gaseous VBr2; PBE0-D3(BJ); V-Br bond length (central atom to ligand): 2.338 Å; intrinsic atomic orbital (IAO) charge of the central V atom: 1.00 e; Bader charge of the central V atom: 1.27 e